First-principles data

r²SCAN run on CrB-type tantalum monoboride, face: (1 1 1), rich: B finished: surface energy of the lowest termination of (111) at the B-rich limit = 3.30 J/m², work function of the lowest termination of (111) at the B-rich limit = 4.33 eV